First-principles data

RPBE//r2SCAN+rVV10 run on clean TiN(100) surface after uptake of 5.6 F atoms/nm², reaction F(g) → F(surface), 0.71 nm² cell (remark: not checked against measurements) finished: mean energy change of the reaction on going from zero to this coverage = -4.98 eV
PBE0-D3(BJ) run on gaseous Rh(Me-amd)(cod), Me-amd: N,N'-dimethylacetamidinato, cod: 1,5-cyclooctadiene finished: d_min(Rh-N), central atom to ligand = 2.070 Å, upper end of the range of central Rh to ligand N distances = 2.073 Å, d_min(Rh-C), central atom to ligand = 2.092 Å, upper end of the range of central Rh to ligand C distances = 2.115 Å, intrinsic atomic orbital (IAO) charge of the central Rh atom = 0.60 e, net Bader charge on the Rh center = 0.61 e
LAK on r2SCAN geometries run on amorphous indium gallium zinc oxide with an atomic ratio of In:Ga:Zn = 1:1:2, O atom (bonded to 2 In and 1 Ga at 1.85 to 2.15 Å), defect-free, quenched sample 2 (remark: such values missed their lab check; a learned potential made the glass) finished: nuclear quadrupole coupling constant C_Q of ¹⁷O = 3.93 MHz
r²SCAN run on amorphous indium gallium zinc oxide with an atomic ratio of In:Ga:Zn = 3:1:1, O atom (bonded to 2 In and 1 Ga; 3.87 Å from the defect) at an O vacancy holding one H (charge +1; as H on metal; the missing O was bonded to 2 In and 2 Zn; nearest metals Zn at 1.8 Å, In at 2.2 Å, Zn at 2.6 Å, In at 3.1 Å and Ga at 3.1 Å) (remark: not checked against measurements; a learned potential made the glass; without the cell's charged background, about 0.2 eV higher per unit of positive charge; with the core hole its sign may differ) finished: initial-state chemical shift of the O 1s binding energy from its mean in the defect-free film = 0.05 eV, initial-state contribution to the O 1s binding energy shift, referenced to the same atom with no defect present = 0.25 eV
r2SCAN+rVV10//rev-vdW-DF2 run on the reaction SiHI2* → SiI2* + H* on Si-terminated MnP-type RhSi(011) (axes b < a < c) (remark: the same calculation in rev-vdW-DF2 missed its lab check) finished: reaction barrier measured from the adsorbed reactant = 0.40 eV
r2SCAN + spin-orbit coupling + Boltzmann transport with a constant relaxation time run on PPtY [P-6m2, No. 187], r2SCAN structure (remark: the same calculation in r2SCAN missed its lab check on Hall coefficients for a constant mean free path; a component's sign depends on the scattering that is assumed) finished: ordinary low-field Hall coefficient R_H for B ∥ a at 295 K (negative for electrons) = -0.150 ×10⁻¹⁰ m³/C, initial slope dρ_H/dB of the ordinary Hall resistivity at 295 K for B ∥ c (negative if electron-like) = 13.0 ×10⁻¹⁰ m³/C, 295 K ordinary Hall coeff. (low field, avg. over directions, − for electrons, + for holes) = 4.22 ×10⁻¹⁰ m³/C
rev-vdW-DF2 run on SiBrI2* on Si-terminated C54-TiSi2(111) (remark: this method missed its lab check) finished: formation energy with HBr(g), SiH4(g), HI(g) and H2(g) as reference species = -3.42 eV
harmonic transition-state theory on optB88-vdW//rev-vdW-DF2 run on the reaction NH3* → NH2* + H* on Mo(110) precovered with 2.7 N(CH3)2 per nm², 1.12 nm² cell (remark: the same calculation in rev-vdW-DF2 missed its lab check on clean surfaces' barriers) finished: lg(k_fwd/s⁻¹) at 200 °C = 7.3, lg(k_fwd/s⁻¹) at 300 °C = 8.1, lg(k_fwd/s⁻¹) at 400 °C = 8.7, log10 of the reverse rate constant in s⁻¹ at 300 °C, per site at unit coverages = -1.5
rev-vdW-DF2 run on dissociation of adsorbed Ta(NH2)Br2 to adsorbed TaBr2 and NH2 on N-terminated ε-TaN(10-11) (remark: this method missed its lab check) finished: reaction barrier measured from the adsorbed reactant = 0.74 eV
scalar-relativistic LDA run on isolated neutral C–La diatomic system, lowest electronic state found, relative to the separate atoms (remark: not checked against measurements) finished: V(r = 0.45 Å) = 924.2 eV, V(r = 0.5 Å) = 680.9 eV, V(r = 0.6 Å) = 385.5 eV, V(r = 0.7 Å) = 231.1 eV, V(r = 0.8 Å) = 143.4 eV, V(r = 0.9 Å) = 88.42 eV
TASK run on δ-Ni3Sb, with the a axis shorter than b (remark: not checked against measurements) finished: ballistic-limit conductance per cross-sectional area, current crossing the (001) plane = 0.859 ×10¹⁵ S/m², ballistic-limit conductance per cross-sectional area, current crossing the (100) plane = 0.977 ×10¹⁵ S/m², ballistic-limit conductance per cross-sectional area, current crossing the (010) plane = 0.751 ×10¹⁵ S/m², ballistic-limit conductance per cross-sectional area, current crossing the (110) plane = 0.929 ×10¹⁵ S/m², ballistic-limit conductance per cross-sectional area, current crossing the (101) plane = 0.961 ×10¹⁵ S/m², ballistic-limit conductance per cross-sectional area, current crossing the (011) plane = 0.801 ×10¹⁵ S/m²
PBEsol + Boltzmann transport run on anti-NiAs-type BRh (remark: the same calculation in r2SCAN missed its lab check) finished: a-axis electron mean free path at 295 K, ρλ/ρ_ph = 25.7 nm, λ_c at 295 K, electron mean free path from (ρλ)_c/ρ_ph,c = 22.7 nm, current-weighted electron mean free path along the a axis at 295 K = 26.9 nm, current-weighted average electronic mean free path in the c direction at 295 K = 23.3 nm
harmonic transition-state theory on RPBE//rev-vdW-DF2 run on reaction Rh(Me-amd)* → Rh* + Me-amd* on Al/Rh-terminated RhAl(110), Me-amd: N,N'-dimethylacetamidinate finished: lg(k_fwd/s⁻¹) at 200 °C = 12.1, lg(k_fwd/s⁻¹) at 300 °C = 12.2, lg(k_fwd/s⁻¹) at 400 °C = 12.3, log10 of the reverse rate constant in s⁻¹ at 300 °C, per site at unit coverages = 9.3
ωB97X-D3(BJ) run on gaseous Sc(OH)⁺, doublet, cation of: hydroxoscandium finished: Hirshfeld charge on Sc = 1.19 e, hydroxo ligand Hirshfeld charge q(OH) = -0.19 e, Sc Hirshfeld spin population = 1.00, Hirshfeld spin population on the hydroxo ligand = 0.00
transition-state theory on r2SCAN+rVV10 run on amorphous Si3N4, surface groups: 4.3 NH2/nm² + 4.3 NH/nm², reaction [C4H10O3Si]H* + Ru(EtCp)2 → [C4H10O3Si]Ru(EtCp)* + EtCpH (Ru(EtCp)2 = bis(ethylcyclopentadienyl)ruthenium) at a full inhibitor layer of butyltrihydroxysilane (bound by Si(nBu)(OH)3 + NH2* → SiC4H11O3* + NH3; 3.4 per nm²), less one molecule per cell,, 1.16 nm² cell, gas at 10 Pa (remark: not checked against measurements; its edge-sharing tetrahedra may be unusually reactive; one patch of a glass that a learned potential made; the reference layer relaxed to a lower form; the slab has a lower form; with estimated vibrations) finished: Arrhenius E_a of the reaction from the adsorbed state at 250 °C = 2.14 eV, log10 of the attempt frequency for reaction from the adsorbed state in s⁻¹ at 250 °C = 12.9, lg(k/s⁻¹) for the reaction starting from the adsorbed state, 250 °C = -7.7, lg(k_rev/s⁻¹), T = 250 °C = 4.6, E_a for desorption of the gaseous product (Arrhenius, 250 °C) = 1.79 eV, log10 of the prefactor of desorption of the gaseous product in s⁻¹ at 250 °C = 18.4
HSE06 on r2SCAN+rVV10 geometries run on free-standing (100) slab of monoclinic (P21/c) HfO2 with 6 cation layers, with 1 × (3 O replaced by 2 N) on each face per 27 Å² cell (remark: not checked against measurements; the k-mesh can miss a band edge) finished: E_vac − E_CBM(bulk) at the surface with the higher vacuum level = 1.03 eV, χ (bulk CBM, lower-E_vac side) = 0.91 eV
HSE06 on r2SCAN geometries run on a-InZnO (In:Zn = 1:3), O atom (bonded to 2 In and 2 Zn; 2.67 Å from the defect) at an O vacancy (charge +2; the missing O was bonded to 4 In; nearest metals In at 2.2 Å, In at 2.5 Å, In at 2.6 Å, In at 2.6 Å and Zn at 2.9 Å) (remark: such values missed their lab check; a learned potential made the glass) finished: nuclear quadrupole coupling constant C_Q of ¹⁷O = 4.35 MHz
r2SCAN + spin-orbit coupling + Boltzmann transport with a constant relaxation time run on La7Ni16 [I-42m, No. 121], r2SCAN structure (remark: the same calculation in r2SCAN missed its lab check on Hall coefficients for a constant mean free path) finished: ordinary low-field Hall coefficient R_H for B ∥ a at 295 K (negative for electrons) = 8.68 ×10⁻¹⁰ m³/C, initial slope dρ_H/dB of the ordinary Hall resistivity at 295 K for B ∥ c (negative if electron-like) = 3.49 ×10⁻¹⁰ m³/C, 295 K ordinary Hall coeff. (low field, avg. over directions, − for electrons, + for holes) = 6.95 ×10⁻¹⁰ m³/C
scalar-relativistic r2SCAN run on isolated neutral Sc–Ti diatomic system, lowest electronic state found, head-on collision, by centre-of-mass energy (remark: not checked against measurements; r2SCAN's free Ti atom has a configuration that isn't the lowest in CCSD(T)) finished: minimum approach distance at an energy of 1 eV = 1.680 Å, minimum approach distance at an energy of 3 eV = 1.571 Å, minimum approach distance at an energy of 10 eV = 1.398 Å, minimum approach distance at an energy of 30 eV = 1.188 Å, minimum approach distance at an energy of 100 eV = 0.924 Å, minimum approach distance at an energy of 300 eV = 0.703 Å
HSE06 run on a Si dangling bond (backed by two N and one O) with added Cl near the interface of Si4O5N2 on Si(001), 4.1 Å into the amorphous Si4O5N2 from interface 1 (remark: one site in one model) finished: total spin magnetisation in charge state 0 = 0.00 Bohr magnetons, nearest-neighbor distance of the Cl atom, to Si, charge state 0 = 2.073 Å, atomic charge of Cl in the intrinsic atomic orbital basis, charge state 0 = -0.30 e
r2SCAN on PBEsol geometries run on AlCu [C2/m, No. 12], disorder due to antisite defects, long-range order parameter 0.76, where 1 is ordered and 0 random finished: Fermi-level DOS per atom = 0.21 states/(eV atom), ΔE per atom with respect to the ideal crystal = 0.074 eV per atom
HSE06 run on O vacancy near the interface of orthorhombic Hf0.5Zr0.5O2(100) on amorphous SiO2, 4.4 Å into the amorphous SiO2 from interface 1, at a site bonded to 2 Si (remark: one site in one model; not converged with the cell's size; this method missed its lab check; includes rebonding) finished: mass-weighted displacement ΔQ between charge states +2 and 0 = 11.2 amu^½ Å
transition-state theory on ωB97M(2)//PBE0-D3(BJ) run on the gas-phase reaction Al(vinyl)Cl2 → AlHCl2 + C2H2 (remark: not checked against measurements) finished: lg(k∞/s⁻¹) at T = 200 °C = -10.7, lg(k∞/s⁻¹) at T = 300 °C = -6.5, lg(k∞/s⁻¹) at T = 400 °C = -3.5
B2GP-PLYP-D3(BJ)//ωB97X-D3(BJ) run on the gas-phase ion-pair formation e⁻ + PCl2(OiPr) → PCl(OiPr)⁺ + Cl⁻ + e⁻ (remark: not checked against measurements) finished: thermochemical threshold E_th(0 K) = 7.16 eV
rev-vdW-DF2 run on breakdown of RuO(CH2CHCHCH2) already adsorbed on ruthenium (0001) into RuO* and CH2CHCHCH2* finished: Ru–C distance in the transition state, breaking bond = 3.06 Å, imaginary frequency of the transition state (magnitude, rigid slab) = 30 cm^-1, net Bader charge of the adsorbate at the transition state = -0.49 e, zero-point energy correction to the forward activation energy = -0.04 eV
PBEsol ΔSCF on r2SCAN+rVV10 geometries run on clean amorphous InGaZnO4, Si atom (in C3H9Si; bonded to 3 C, and to O of the surface) of reacted SiMe3Cl (split into C3H9Si (on O) and Cl (on Zn)), coverage 0.86 per nm² (remark: its lab check passed, but had no case like this; one small patch, and a learned potential made the glass; other products may be lower) finished: Si 2p3/2 core-level binding energy (CLBE, from the surface's pre-adsorption vacuum level, aligned to one measured peak) = 106.82 eV
CCSD(T)//ωB97X-D3(BJ) run on the gas-phase dissociation AsH(iPr) → As(iPr) + H (remark: not checked against measurements) finished: BDE(0 K) = 2.90 eV
ωB97M-V//PBE0-D3(BJ) run on gaseous CrF3 finished: ground-state spin multiplicity = 4
B2GP-PLYP-D3(BJ)//ωB97X-D3(BJ) run on gas-phase reaction e + WO2I → WO2 + I⁺ + 2e (remark: not checked against measurements; includes a large, rough spin-orbit shift) finished: thermochemical threshold E_th(0 K) = 13.89 eV
HSE06 run on wurtzite AlN [P63mc, No. 186], arsenic on the nitrogen site, charge +1, spin 1/2, about C3v symmetry, nucleus: Al with 3 N at 1.85 to 1.88 Å and 1 As at 2.27 Å, 2.27 Å from the atom with the most spin, mean of 3 alike (remark: the isotropic part lacks core polarization) finished: principal ²⁷Al hyperfine coupling of smallest magnitude = -7.40 MHz, principal ²⁷Al hyperfine coupling of second-largest magnitude = -12.6 MHz, largest-magnitude principal value of the ²⁷Al hyperfine tensor = -12.9 MHz
DD-r2SCAN run on zinc-blende SiGe [F-43m], Sb on Si's site next to interstitial F, an ordered alloy, in its lowest form at each charge (remark: not checked against measurements) finished: lowest principal elastic dipole moment at charge 0 (positive sign: defect expands the lattice) = 8.0 eV, P_2 (q = 0), elastic dipole tensor eigenvalue with P_1 ≤ P_2 ≤ P_3 (positive for expansion) = 10.8 eV, P_1 in the 0 charge state (elastic dipole principal values ordered P_1 ≥ P_2 ≥ P_3, positive for dilatation of the crystal) = 11.7 eV
HSE06 run on anatase (O2Ti), migration of the C_O–V_O pair, path: the lowest for long-range travel along one line, charge 0 (remark: a rival form or path lies close; not checked against measurements) finished: ΔV_m (> 0 if the migration barrier rises under compression) = 2.1 Å3, ∂E_m/∂ε_biax in the (001) plane, tensile strain positive = -48 meV/%, (∂E_m/∂ε)_min over orientations, uniaxial stress along [100], tension positive = -71 meV/%, (∂E_m/∂ε)_max over orientations, uniaxial stress along [100], tension positive = 33 meV/%